Simulation summary

DFT (PBEsol) predicts that titanium [#191] (shear strain of +0.75% between the [11-20] and [0001] directions) has an EPC constant λ of 0.472 and an electronic MFP λe (T = 300 K) of 3.203 nm. Experimentally, unstrained Ti (P63/mmc) has an electron–phonon coupling constant of 0.38 (by McMillan's formula, from Tc and Debye temperature, mu* = 0.13).